Calculated properties

At the HSE06 on r2SCAN geometries level, Ge_Al at the Sb core of the 30° Shockley partial dislocation in aluminium antimonide [F-43m] (Burgers vector 1/6⟨112⟩, line along ⟨110⟩, glide plane (111), core structure: glide set, with its core atoms paired along the line, one defect per 17.5 Å of line) (remark: not checked against measurements; includes the potential of a charged line, which depends on the cell) shows a Fermi level above the bulk VBM at which the defect at the core changes between charge states +1 and -1 of 0.79 eV. At the r2SCAN level, H on an interstitial site at the Frank sessile partial dislocation of interstitial type in carbon [Fd-3m] (Burgers vector 1/3⟨111⟩, line along ⟨110⟩, fault plane (111), core structure: 5/7 ring, with every atom fourfold, one defect per 10.1 Å of line) (remark: not checked against measurements) shows a Fermi level above the bulk VBM at which the defect at the core changes between charge states +1 and 0 of 0.23 eV, a Fermi level above the bulk VBM at which the defect at the core changes between charge states 0 and -1 of 2.51 eV, a (+1/0) transition level above the bulk valence band maximum for the defect in bulk material of 1.00 eV and a (0/-1) transition level above the bulk valence band maximum for the defect in bulk material of 3.39 eV. According to HSE06 on r2SCAN geometries, Mo_Si at a 90° Si-core Shockley partial on the (0001) basal plane of carborundum [P6_3mc] (4H polytype, Burgers vector 1/3⟨1-100⟩, line along ⟨11-20⟩, glide plane (0001), core structure: glide set, with the single-period reconstruction, one defect per 12.3 Å of line) (remark: not checked against measurements) has a (0/-1) transition level above the bulk valence band maximum for the defect in bulk material of 3.08 eV. According to r2SCAN, interstitial Ti at the full screw dislocation core in germanium [Fd-3m] (Burgers vector 1/2⟨110⟩, line along ⟨110⟩, core structure: glide set, reconstructed with a double period, one defect per 16.1 Å of line) (remark: not checked against measurements) has a Fermi level above the bulk VBM at which the defect at the core changes between charge states 0 and -1 of 0.09 eV. At the r2SCAN level, H_i at the mixed-type threading dislocation (b = a+c) in aluminium nitride [P6_3mc] (Burgers vector b = 1/3⟨11-23⟩, ξ ∥ [0001], glide plane (1-100), most stable core structure found, defect spacing of 10.0 Å along the dislocation line) (remark: not checked against measurements) shows a Fermi level above the bulk VBM at which the defect at the core changes between charge states +1 and -1 of 2.67 eV, a Fermi level above the bulk VBM at which the defect at the core changes between charge states -1 and -2 of 3.50 eV and a (+1/-1) transition level above the bulk valence band maximum for the defect in bulk material of 2.61 eV. According to r2SCAN, N on Te's site at the Te core of the 30° Shockley partial in CdTe [F-43m] (Burgers vector 1/6⟨112⟩, line along ⟨110⟩, glide plane (111), lowest core structure found, one defect per 18.5 Å of line) (remark: not checked against measurements; includes the potential of a charged line, which depends on the cell) has a Fermi level above the bulk VBM at which the defect at the core changes between charge states +1 and -1 of 0.83 eV. According to r2SCAN, interstitial Ni at the As core of the 60° perfect dislocation in gallium monoarsenide [F-43m] (Burgers vector 1/2⟨110⟩, line along ⟨110⟩, glide plane (111), core structure: glide set, with a 5/7 ring and a single period, one defect per 16.0 Å of line) (remark: not checked against measurements) has a Fermi level above the bulk VBM at which the defect at the core changes between charge states +1 and 0 of 0.26 eV and a (+1/0) transition level above the bulk valence band maximum for the defect in bulk material of 0.17 eV. According to r2SCAN, Fe_Al at the Al core of the 90° Shockley partial dislocation in aluminium arsenide [F-43m] (Burgers vector 1/6⟨112⟩, line along ⟨110⟩, glide plane (111), core structure: glide set, with the double-period reconstruction, one defect per 16.1 Å of line) (remark: not checked against measurements) has a (0/-1) transition level above the bulk valence band maximum for the defect in bulk material of 0.98 eV.